When a random solid solution of (BixSb1−x)2MgO6 (x = 0.75) (P4_2/mnm) is calculated with DFT (r2SCAN), the mixing energy is 5.2 meV/atom, the interaction parameter is 0.125 eV per shared site, the density is 7.40 g/cm³ and the volume above Vegard's law is 0.0 %.
When a random solid solution of Hf3.75Sc1.25Ga3 (P6_3/mcm) is calculated with DFT (r2SCAN), the mixing energy is 8.8 meV/atom, the interaction parameter is 0.075 eV per shared site, the net spin moment is 0.01 μB/atom, the density is 9.82 g/cm³ and the volume above Vegard's law is -0.5 %.
We ran DFT (r2SCAN) on a random solid solution of (YxIn1−x)2O3 (x = 0.104) (Ia-3) and found that its mixing energy is 12.2 meV/atom, its interaction parameter is 0.326 eV per shared site, its density is 6.80 g/cm³ and its volume above Vegard's law is 0.1 %.
We ran r2SCAN+rVV10 on a random alloy of Cd0.625Cr0.375Se (P63mc) and found that its mixing energy is 35.5 meV/atom, its interaction parameter is 0.303 eV per shared site, its net spin moment is 0.75 μB/atom, its density is 5.28 g/cm³ and its volume above Vegard's law is -0.4 %.